First-principles data

crystal	space group	system	method	remark	result
InP	-	substitutional gold impurity at the indium site (AuIn), spin state with total moment 1 μB for defect charge -1 and 0 μB for defect charge -2	DFT (r2SCAN)	such energies were too low in their lab check	classical (Franck-Condon) emission energy for radiative electron capture at charge -1 0.22 eV; vertical photoionization energy for electron emission from charge state -2 0.46 eV; vertical PL energy, valence band hole captured by the defect at q = -2 0.57 eV; vertical hole photoionization energy of the defect in charge state -1 0.81 eV
GaN	-	substitutional phosphorus impurity at the nitrogen site (PN), spin state with total moment 1 μB for defect charge +1 and 0 μB for defect charge 0	DFT (r2SCAN)	one charge would lose its carrier to a band; depends on the cell's size; such energies were too low in their lab check	classical (Franck-Condon) emission energy for radiative electron capture at charge +1 2.23 eV; vertical hole photoionization energy of the defect in charge state +1 0.14 eV
β-Ga2O3	C2/m	hydrogen–vacancy complex (H_i–V_O), O site with 4 Ga ligands, mean bond length 2.01 Å, net spin moment 0 μB when the charge is +3 and 1 μB when it is +2, metastable geometry at charge +2	DFT (r2SCAN)	one charge is never the lowest (negative U); the pair isn't bound at some charges; the host also self-traps holes; such energies were too low in their lab check	vertical PL energy, valence band hole captured by the defect at q = +2 1.71 eV
diamond-cubic Ge	Fd-3m	N on Ge's site, net spin 1 μB at charge 0 and 0 μB at charge -1, in a metastable form at charge 0	DD-r²SCAN	such values missed their lab check	classical (Franck-Condon) emission energy for radiative electron capture at charge 0 0.13 eV; vertical hole photoionization energy of the defect in charge state 0 0.57 eV